Computed values

[Co(C5H7O2)(H2O)4]⁺ in aqueous solution, octahedral, quartet, ligand bound by 2 carbonyl O; ligand, in any protonation state: acetylacetonate
functional: ωB97M-V/SMD//B3LYP-D4 with no outer waters
lowest Wiberg bond order from Co to the ligand's carbonyl O: 0.21
highest Wiberg bond order from Co to the ligand's carbonyl O: 0.22
smallest Co–O(water) Wiberg bond index (WBI): 0.14
Co–H₂O Wiberg bond order (highest value): 0.15